DFT results

At the r²SCAN level, NiCd2 [Fd-3m, no. 227] shows a calculated density of 9.27 g cm⁻³, a cohesive energy per atom of 2.23 eV/atom and a N(EF) of 0.616 per eV per atom.
At the r2SCAN+rVV10 level, CsScTeSe [C2/c, no. 15] shows a calculated density of 4.07 g cm⁻³, an energy above the convex hull of competing phases of 94 meV per atom and a cohesive energy per atom of 4.12 eV/atom.
According to r²SCAN, CuHgZnScTe4 [I-4, no. 82] has a magnetic moment per atom of 0.00 μ_B/atom.
According to r2SCAN+rVV10, SrCa3Se4 [R-3m, no. 166] has a magnetic moment per atom of 0.00 μ_B/atom.
At the r2SCAN+rVV10 level, InSb-IV [Cmcm, no. 63] shows a ΔEf of -0.07 eV/atom. In the lab, InSb (zincblende, F-43m) shows a formation enthalpy of -0.158 eV/atom (300 K).
According to HSE06, Mg6TiO8 [Fm-3m, no. 225] has a magnetic moment per atom of 0.00 μ_B/atom.
At the HSE06 level, Sc7ZrV7O28(CO4) [Fmm2, no. 42] shows a calculated density of 3.91 g cm⁻³ and an energy above the convex hull of competing phases of 27 meV per atom.
At the r²SCAN level, a neutral vacant bismuth site (Va_Bi) in Bi12RuO20 [R3, no. 146] (remark: unsure) shows a net moment change per monovacancy (ΔM_vac) of 0.00 μ_B.
According to HSE06, Ca4(CN2)N2 [P-1, no. 2] has a ΔEf of -0.81 eV/atom.
According to r²SCAN, KTh2(PO4)3 [P2_13, no. 198] has a calculated density of 3.99 g cm⁻³ and a cohesive energy per atom of 6.24 eV/atom. Experiment gives KTh2(PO4)3 (monoclinic, Cc) a density of 5.451 g/cm³ (X-ray diffraction).
According to HSE06, as a correction to r2SCAN+rVV10, the (11-2) surface of MgNiIn4Al4F30 [P-1] (remark: about 0.9 eV more on a face of like energy) has an IP_HSE06 of 11.03 eV and a HSE06 electron affinity of the most stable surface of 7.64 eV.
According to HSE06, TaSi4N7 [F-43m, no. 216] has a theoretical smallest direct gap of 3.03 eV, a theoretical Eg (with SOC) of 2.93 eV, a calculated density of 4.81 g cm⁻³ and an energy above the convex hull of competing phases of 191 meV per atom.
At the r²SCAN level, Ta5Ge6 [P-1, no. 2] (non-spin-polarized) shows a calculated density of 11.72 g cm⁻³, a cohesive energy per atom of 5.83 eV/atom and a N(EF) of 0.397 per eV per atom.
According to r²SCAN, Zr6Al2N [Fm-3m, no. 225] has a mean atomic volume of 19.4 A^3/atom.
At the r2SCAN+U level, CuMg14CdO16 [Pmmm, no. 47] shows a site magnetic moment (max.) of 0.66 μ_B, a magnetisation μ0M of 0.00 T and an energy by which FM order is favored over the best competing order of -32 meV per magnetic atom.
According to r²SCAN, MoP2S(001) [P-1, no. 2] has an E_surf of 0.39 J m-2.